crystal	space group	theory	result
FeCoGaAl	Pmmm, orthorhombic	r²SCAN	mean spins with what they induce (Fe) 1.64 μB; mean spins with what they induce (Co) 0.85 μB
LaPt2ZnGa	I-4m2	r²SCAN	nearest neighbours (Pt–Ga) 2.56 Å; nearest neighbours (Pt–Zn) 2.56 Å; nearest neighbours (La–Pt) 3.23 Å